{"formula": "diamond(100)-(2×1), with one H on each dimer atom", "case": "etch step (*C)2(*CH)CH + NF2(g) → (*C)2(*CH)C• + NHF2(g) (NF2• taking H), supercell cross-section 1.01 nm²", "xc": "HSE06-D3(BJ)//r2SCAN+rVV10 with a ωB97M-V cluster correction", "remark": "r2SCAN+rVV10 missed its lab check on barriers; semilocal DFT tends to lower or remove radicals' barriers; the product is barely a minimum", "activation energy of the reverse reaction starting from the adsorbed products [eV]": 0.06}
{"formula": "amorphous indium gallium zinc oxide with an atomic ratio of In:Ga:Zn = 4:2:3", "case": "In atom (bonded to 6 O; 3.68 Å from the defect) at an O vacancy with one H 2.8 Å away (charge -1; as H on metal; the missing O was bonded to 3 In; the metals nearest to the vacant site are In at 1.9 Å, In at 2.0 Å, In at 2.5 Å, In at 3.1 Å and In at 3.2 Å)", "xc": "HSE06 on r2SCAN geometries", "remark": "such values missed their lab check, which had only other elements; a learned potential made the glass; metals trap two of the electrons, and in HSE06 such forms are almost never as stable as charge +1", "C_Q (e²qQ/h) of ¹¹⁵In [MHz]": 282}
{"formula": "fluorinated Y2O3(111) surface of the bixbyite phase at a F coverage of 3.1 nm⁻²", "case": "reaction Y* + 3 F* + 3 HNMe2(g) → Y vacancy + Y(NMe2)3(g) + 3 HF(g) at a top Y atom (originally bonded to 3 O and 3 F), 1.94 nm^2 surface supercell", "xc": "RPBE//r2SCAN+rVV10", "remark": "r2SCAN+rVV10 missed its lab check on which materials etch", "ΔE_rxn per atom removed (overall reaction) [eV]": 10.68}
{"formula": "8-formula-unit perovskite BaTiO3 cell containing 1 Bi and 1 Li in place of Ba atoms", "case": "lowest-energy arrangement among those sampled, no residual stress, space group P4mm, pseudocubic axes a ≤ b ≤ c, single domain, 0 K, constant-strain conditions", "xc": "r2SCAN+rVV10 with PBEsol's Born charges and ε∞", "remark": "this method missed its lab check; the cell is polar, so this may be a frozen ferroelectric's response", "orientationally averaged static dielectric constant": 109, "ε_s along a": 155, "static κ along the b axis": 155, "zero-frequency relative permittivity for E ∥ c": 17.4}
{"formula": "amorphous indium gallium zinc oxide with an atomic ratio of In:Ga:Zn = 1:3:6", "case": "O atom (bonded to 1 Ga and 3 Zn; 3.75 Å from the defect) at interstitial H (charge +1; as a hydroxyl; nearest metals Ga at 2.5 Å, Zn at 2.6 Å, In at 3.0 Å, Zn at 3.0 Å and Zn at 3.1 Å)", "xc": "LAK on r2SCAN geometries", "remark": "such values missed their lab check; a learned potential made the glass", "C_Q(¹⁷O) [MHz]": -1.93}
{"formula": "TiSi2O6 (amorphous)", "case": "one NO molecule, at one cell's bottleneck, in a ring of 3 Ti, 4 Si and 7 O atoms, centred 2.12 Å from the nearest atom of the undisturbed glass, closest contact O to O 2.47 Å", "xc": "rev-vdW-DF2 on r2SCAN+rVV10 geometries", "remark": "not checked against measurements; a learned potential made the glass; the search can miss sites where the gas takes an electron or reacts; the top is approximate, as no saddle converged", "E_a for permeation (highest transition state on the easiest route through the glass vs. the free gas) [eV]": 0.98, "diffusion activation energy E_D (maximum along the most favourable pathway through the glass, measured from the most stable site) [eV]": 1.37}
{"formula": "amorphous oxide of In and Zn in the atomic ratio 5:1", "case": "In atom (bonded to 6 O; 3.70 Å from the defect) at interstitial H (charge -1; as H on metal; nearest metals In at 1.8 Å, In at 2.1 Å, In at 2.8 Å, In at 3.1 Å and In at 3.2 Å)", "xc": "r2SCAN", "remark": "not checked against measurements; a learned potential made the glass; usually not the lowest form at this charge; without the cell's charged background, about 0.2 eV higher per unit of positive charge; with the core hole its sign may differ", "initial-state In 1s core-level binding energy shift relative to the In average in the defect-free film [eV]": -0.63, "initial-state ΔBE(In 1s) vs. the same atom without the defect [eV]": -0.08}
{"formula": "gaseous SeH(hmds)", "case": "name: (bis(trimethylsilyl)amido)hydridoselenium", "xc": "ωB97M-V//ωB97X-D3(BJ)", "change in cation energy upon geometry optimization from the neutral structure [eV]": -1.28}
{"formula": "gaseous RhCl2F4", "xc": "ωB97X-D3(BJ)", "remark": "a species has a lower, rearranged form", "net dipole moment [D]": 3.29}
{"formula": "H2* + I* → HI* + H* on Si-terminated HfSi(210) (axes b < c < a)", "xc": "harmonic transition-state theory on RPBE//rev-vdW-DF2", "log10 of the forward rate constant in site⁻¹ s⁻¹ at 200 °C and unit coverages": -3.1, "log10 of the forward rate constant in site⁻¹ s⁻¹ at 300 °C and unit coverages": -0.5, "log10 of the forward rate constant in site⁻¹ s⁻¹ at 400 °C and unit coverages": 1.4, "log10 of the reverse reaction rate per site in s⁻¹ at unit coverages and 300 °C": 10.4}
{"formula": "otherwise H-terminated Si(111)", "case": "band of the rock of SiH2 bonded to Cl and Si (mixed with the motion of the slab's own bonds; one mode per cell) at the reacting site after the step SiH2Cl2(g) → SiH2Cl* + Cl* (at two neighbouring top atoms (bare Si and bare Si)), supercell cross-section 1.2 nm²", "xc": "PBEsol", "remark": "the product may have lower forms", "harmonic frequency ω [cm⁻¹]": 456}
{"formula": "perovskite SrZrO3 with 2 Sc for Zr and 1 O vacancy in 8 formula units", "case": "lowest arrangement found, stress-free, space group Pm, pseudocubic axes a ≤ b ≤ c", "xc": "r2SCAN+rVV10", "remark": "not checked against measurements; includes local shifts around the defects", "average a-axis polar displacement of zirconium atoms [Å]": 0.000, "mean Zr polar displacement along the b axis [Å]": 0.021, "site-averaged Zr polar displacement δ_c [Å]": 0.016, "ionic dipole moment per unit volume from formal charges [μC cm⁻²]": 2.1}